Simulation summary

SrAgAuSiTe₃Se (#1) by DFT (r2SCAN) → average volume per atom 30 Å3/atom
V2Ir3Zn (P4/mmm) by DFT (r2SCAN) → average volume per atom 14 Å3/atom
TaNi3Pd3Al (Fmm2) by DFT (PBEsol) → average volume per atom 13 Å3/atom
LiYI₄ (#10) by DFT-LDA → average volume per atom 34 Å3/atom